Computed values

PdSi (Pnma) (Si-rich by 0.2 at.%) was studied in PBEsol + dilute-defect thermodynamics (remark: the same calculation in r2SCAN missed its lab check on diffusion in compounds; a lower path may exist), where its effective diffusion activation energy along [100] at 300 °C, Pd vacancy mechanism, sum of formation and migration energies equals 2.50 eV, its total effective activation energy Q_a for diffusion parallel to the a axis by the Pd antisite/vacancy defect pair at 300 °C, sum of formation and migration terms equals 6.46 eV, its total effective activation energy Q_a for diffusion parallel to the a axis by the Si antisite/vacancy defect pair at 300 °C, sum of formation and migration terms equals 2.18 eV, its effective activation energy for divacancy-mediated diffusion along the a axis at 300 °C (formation + migration) equals 2.62 eV and its E_a,eff(Si_i, ∥a, 300 °C), formation plus migration equals 2.86 eV.
Pd2Al3 (P-3m1) (Pd-rich by 0.2 at.%) was studied in RPBE + dilute-defect thermodynamics (remark: the same calculation in r2SCAN missed its lab check on diffusion in compounds; a lower path may exist), where its apparent activation energy for diffusion parallel to c by the Pd vacancy mechanism at 300 °C, formation and migration energies combined equals 3.52 eV, its Q_eff ∥ c (300 °C, Al antisite-vacancy pair, formation + migration) equals 4.82 eV, its Q_eff ∥ c (300 °C, Pd antisite-vacancy pair, formation + migration) equals 3.47 eV, its Q_2V,eff (∥ c, 300 °C), E_f,2V + E_m,2V equals 3.91 eV and its effective activation energy of Pd interstitial diffusion along the c axis at 300 °C (formation + migration) equals 4.11 eV.